According to HSE06, Ga<sub>2</sub>In<sub>4</sub>PNAs<sub>4</sub> (space group C222, #21) (remark: doubtful: it includes the strain energy of another functional's geometry) has an energy of mixing from In2GaPAs2 and In2GaNAs2 in the I-4m2 structure of -0.106 meV/atom.